Simulation summary

* TiPtSe3Te (P3m1), rhodium on the platinum site, 1 out of 4: rVV10 N(E) within ~0.4 eV of EF 0.585 states/eV per atom
* HfTa3C3 (R3m), niobium on the tantalum site (site 3 of 3), 1 out of 12: r2SCAN N(E) within ~0.4 eV of EF 0.381 states/eV per atom
* orthorhombic PtSi (Pnma), molybdenum on the platinum site, 1 out of 16: r2SCAN+SOC N(E) within ~0.4 eV of EF 0.243 states/eV per atom
* WC-type RuB: r2SCAN+SOC N(E) within ~0.4 eV of EF 0.285 states/eV per atom
* WTiO4 (Pmc21), nitrogen on the oxygen site (next to 2 W), 1 out of 16: r2SCAN N(E) within ~0.4 eV of EF 0.349 states/eV per atom
* CaYSe2 (R-3m), chlorine on the selenium site, 1 out of 14: r2SCAN N(E) within ~0.4 eV of EF 0.371 states/eV per atom
* Ti3Te (P1), chlorine on the tellurium site, 1 out of 8: PBEsol N(E) within ~0.4 eV of EF 0.893 states/eV per atom
* RuCo4Cu9 (P-6m2), silver on the copper site (site 4 of 5), 11.1% Ag-doped: HSE06 N(E) within ~0.4 eV of EF 0.391 states/eV per atom, spin polarisation near the Fermi level -34.45 %, total spin moment ms of the cell 9.173 μB, maximum local spin moment 2.224 μB
* Y3PtAl3Si2 (P-62m): HSE06 N(E) within ~0.4 eV of EF 0.309 states/eV per atom
* BaSnZnSb2 (Cc), selenium on the antimony site (8-fold site), 1 out of 12: PBEsol N(E) within ~0.4 eV of EF 0.230 states/eV per atom
* Mg3HfCo8 (P3m1): r2SCAN+rVV10 N(E) within ~0.4 eV of EF 0.822 states/eV per atom, spin polarisation near the Fermi level -54.76 %, maximum local spin moment 1.863 μB
* PdAu4In2 (Cmmm), silver on the indium site, 1 out of 8: r2SCAN N(E) within ~0.4 eV of EF 0.338 states/eV per atom
* Y2CoIn8 (Cmmm): HISS N(E) within ~0.4 eV of EF 0.311 states/eV per atom
* InGaAlSb3 (Amm2): MVS N(E) within ~0.4 eV of EF 0.271 states/eV per atom
* ZrV3Ni8Ga4 (Pm-3m): r2SCAN N(E) within ~0.4 eV of EF 0.755 states/eV per atom, energy of mixing ΔE_mix (reference states: VNi2Ga and ZrNi2Ga, both in space group Fm-3m) 9.103 meV atom⁻¹
* Hf5N2 (P-1): PBEsol N(E) within ~0.4 eV of EF 0.583 states/eV per atom
* CaLaAgSi3 (Fmmm): optB88-vdW N(E) within ~0.4 eV of EF 0.353 states/eV per atom
* Pd13In3 (Amm2), neutral Pd vacancy (site 2 of 7), 32-atom cell: HISS N(E) within ~0.4 eV of EF 0.375 states/eV per atom
* Au2Cu2SnSb (I4mm): LDA N(E) within ~0.4 eV of EF 0.331 states/eV per atom
* Y6ZnSe5 (C2/m), neutral zinc-on-selenium antisite defect (site 3 of 3), periodic cell with 36 atoms: HSE12s N(E) within ~0.4 eV of EF 0.327 states/eV per atom
* LaPd2GeSb (Cmme): TM N(E) within ~0.4 eV of EF 0.435 states/eV per atom
* LaAuZn2Si (C2), antimony on the silicon site, 1 out of 5: r2SCAN N(E) within ~0.4 eV of EF 0.330 states/eV per atom
* Fe4Rh4Ni5 (P-1), neutral nickel-on-rhodium antisite defect, periodic cell with 26 atoms: PBEsol N(E) within ~0.4 eV of EF 1.130 states/eV per atom, spin polarisation near the Fermi level -20.93 %, total spin moment ms of the cell 32.96 μB, maximum local spin moment 2.858 μB
* A15 Nb3Ir, lutetium on the niobium site, 1 out of 24: PBEsol N(E) within ~0.4 eV of EF 0.737 states/eV per atom
* ZrRhCuSi2 (I-4m2): AM05 N(E) within ~0.4 eV of EF 0.489 states/eV per atom
* YZrZn (Cmcm), Hf substituting for Zr, 1 in 12: PBEsol N(E) within ~0.4 eV of EF 0.828 states/eV per atom
* WTi2Si2C5 (R3m), neutral W-on-Si antisite (site 1 of 2), 40-atom cell: HSE06 (remark: doubtful: the average over energy may be far from the value at the Fermi level itself, and can even change the other way) N(E) within ~0.4 eV of EF 0.244 states/eV per atom
* Nb3Mo3CoAl (R3), neutral nitrogen interstitial, periodic cell with 32 atoms: PBEsol N(E) within ~0.4 eV of EF 0.959 states/eV per atom, spin polarisation near the Fermi level -0.10 %, total spin moment ms of the cell 3.555 μB, maximum local spin moment 0.872 μB
* BaCaNi2Si2 (P4mm), K substituting for Ba, 1 in 4: r2SCAN+SOC N(E) within ~0.4 eV of EF 0.663 states/eV per atom
* Nb2Te3 (P21/m), neutral Te vacancy (5-fold site), 30-atom cell: mBEEF N(E) within ~0.4 eV of EF 0.478 states/eV per atom
* CoPt2Ni2 (I4mm), gold on the platinum site (next to 4 Co, 4 Ni and 4 Pt), 1 out of 10: r2SCAN N(E) within ~0.4 eV of EF 0.975 states/eV per atom, spin polarisation near the Fermi level -64.84 %, total spin moment ms of the cell 21.52 μB, maximum local spin moment 2.142 μB
* Nb2Pt3S2Se8 (C2/m): rev-vdW-DF2 N(E) within ~0.4 eV of EF 0.366 states/eV per atom